First-principles data

formula & space group & method & result \\
\hline
NaCe₂(PO₄)₃ & Cc, monoclinic & r2SCAN meta-GGA & principal EFG component Vzz at the Na site 1.01 ×10²¹ V/m²; ηQ(Na) 0.47; modulus of the sodium nuclear quadrupole coupling e²Qq/h 2.54 MHz; highest Na NQR frequency 1.31 MHz \\
RaZrO₃ & Pm-3m, cubic & r2SCAN meta-GGA & principal EFG component Vzz at the Ra site 0.00 ×10²¹ V/m²; principal EFG component Vzz at the Zr site 0.00 ×10²¹ V/m²; principal EFG component Vzz at the O site -0.23 ×10²¹ V/m²; ηQ(O) 0.00; modulus of the oxygen nuclear quadrupole coupling e²Qq/h 0.143 MHz; highest O NQR frequency 0.043 MHz \\
TlCoCl₃ & P6₃/mmc, hexagonal & r²SCAN+U & principal EFG component Vzz at the Cl site -6.87 ×10²¹ V/m²; ηQ(Cl) 0.36; modulus of the chlorine nuclear quadrupole coupling e²Qq/h 13.6 MHz; highest Cl NQR frequency 6.93 MHz \\
Li₂Mg₃Ir₂Al & P-4m2, tetragonal & r2SCAN meta-GGA & principal EFG component Vzz at the Li site 0.02 ×10²¹ V/m²; principal EFG component Vzz at the Al site 0.29 ×10²¹ V/m²; ηQ(Al) 0.00; modulus of the aluminum nuclear quadrupole coupling e²Qq/h 1.03 MHz; highest Al NQR frequency 0.309 MHz \\
Ni3PtCu & C2/m & r2SCAN meta-GGA & principal EFG component Vzz at the Cu site -2.14 ×10²¹ V/m²; ηQ(Cu) 0.16; modulus of the copper nuclear quadrupole coupling e²Qq/h 11.4 MHz; highest Cu NQR frequency 5.71 MHz \\
DyNiAl₂ & Cmcm, orthorhombic & r2SCAN meta-GGA & principal EFG component Vzz at the Ni site 2.96 ×10²¹ V/m²; ηQ(Ni) 0.17; modulus of the nickel nuclear quadrupole coupling e²Qq/h 11.6 MHz; highest Ni NQR frequency 5.82 MHz; principal EFG component Vzz at the Al site 2.19 ×10²¹ V/m²; ηQ(Al) 0.16 \\
Mn₂Si & P6₃/mmc, hexagonal & r2SCAN meta-GGA & principal EFG component Vzz at the Si site 2.49 ×10²¹ V/m²; ηQ(Si) 0.00 \\
Cs₂WCl₄F₂ & C2/m, monoclinic & r²SCAN+U+rVV10 & principal EFG component Vzz at the Cl site 12.7 ×10²¹ V/m²; ηQ(Cl) 0.11; modulus of the chlorine nuclear quadrupole coupling e²Qq/h 25.1 MHz; highest Cl NQR frequency 12.6 MHz; principal EFG component Vzz at the F site 7.43 ×10²¹ V/m²; ηQ(F) 0.76 \\